Formula; Space group; Method; r2SCAN-calculated gap in the absence of spin-orbit effects [eV]
NbSb3(PO4)6; R3; r2SCAN; 1.80
LaCuTeS; P2₁/c, #14; r2SCAN; 0.68